| Compound | Space group | Case | Method | Result |
|---|---|---|---|---|
| tetragonal RhPd$_{2}$Cu$_{5}$ | I4/mmm | neutral rhodium antisite on the palladium site, 32 atoms per supercell | r2SCAN | mean radial displacement of the defect's first coordination shell (positive outward) -0.009 angstrom; largest displacement of a host atom 0.075 angstrom |
| monoclinic Cs$_{2}$NaLi$_{3}$As$_{2}$ | Pm | neutral sodium antisite on the arsenic site (next to 4 Li and 2 Na), 32 atoms per supercell | LDA | cell spin magnetic moment 0.002 Bohr magnetons; maximum local spin moment 0.000 Bohr magnetons |